| Compound | Symmetry | Theory | Average Bader charge of V [e] | Average Bader charge of Cu [e] | Average Bader charge of Al [e] |
|---|---|---|---|---|---|
| VCu5Al2 | P4/mmm | DFT (r2SCAN) | 0.93 | -0.77 | 1.45 |